DFT results

Calculations on rhombohedral potassium indium bismuth chloride K<sub>2</sub>InBiCl<sub>6</sub> (#146) with DD-r2SCANH yield a calculated energy band gap of 4.18 eV. With DFT-r2SCAN, we obtain for rutile VO2 (P42/mnm) (at 10 GPa) a unit cell dimension a of 4.481 angstrom, a lattice parameter c of 2.800 angstrom, a ρ of 4.899 g/cm^3, a mean nearest-neighbour distance of 1.893 angstrom, a smallest first-neighbour distance of vanadium of 1.893 angstrom and a longest V–X distance (X = first-shell neighbor) of 1.894 angstrom. In experiments on VO2 (rutile, P42/mnm) at ambient pressure, a = 4.555, c = 2.851 Å (metallic phase, above 340 K). In experiments on VO2 (tetragonal, P42/mnm) at ambient pressure, the density is 4.65 g/cm³ (theoretical density). Calculations on triclinic AsSSi (#2) with PET-MAD-S 1.6+D3(BJ) (machine-learned potential) (remark: without LO-TO splitting) yield a highest optical phonon frequency at Γ of 525 cm-1. Calculations on hexagonal manganese oxide MnO (#186) with DFT-HSE06 (remark: not the ground state) yield a total magnetic moment per atom of 2.50 μ_B/atom. Calculations on Ruddlesden-Popper Ba<sub>2</sub>O<sub>4</sub>Sn ([001]–[100] shear strain: +4.5%) with DFT-HSE06 yield a lowest Γ-point phonon frequency excluding acoustic modes (imaginary reported as negative) of 86.91 cm-1. With MS-PBEl, we obtain for Nb2Pt (I4/mcm) (+0.8% biaxial strain in the (001) plane) an atomic volume of 17.7 Å³/atom. With MS-PBEl, we obtain for TiIrRhAl6 (P4mm) a density of states within about 0.2 eV of the Fermi energy of 0.545 states/eV per atom. Calculations on rhombohedral beryllium cadmium zinc telluride BeCd<sub>2</sub>ZnTe<sub>4</sub> (#160) ((0001) plane strained biaxially by +2%) with PET-OMAD-S (machine-learned potential) yield an atomic volume of 30.3 Å³/atom.